## tetragonal ordered ScAs0.5Sb0.5 (P4/mmm, tetragonal), (110) slab, 16.9 Å thick
r²SCAN results
mean nearest-neighbour distance: 2.785 Å
geometric slab thickness excluding atomic radii: 14.85 Å
smallest interatomic separation: 2.650 Å

## tetragonal bismuthyl bromide, 2D sheet, 3-layer stack
HSE06+D3 results
mean nearest-neighbour distance: 2.600 Å
vertical distance between the top and bottom atoms: 22.82 Å
mean layer spacing: 8.565 Å

## tetragonal tin monoarsenide (I4mm, tetragonal), (100) slab, 4.0 Å thick
r²SCAN results
mean nearest-neighbour distance: 2.631 Å
geometric slab thickness excluding atomic radii: 1.871 Å
smallest interatomic separation: 2.631 Å

## tetragonal In1 V2 (I4/mmm, tetragonal), (110) slab, 6.7 Å thick
r²SCAN results
mean nearest-neighbour distance: 2.495 Å
geometric slab thickness excluding atomic radii: 5.031 Å
smallest interatomic separation: 2.329 Å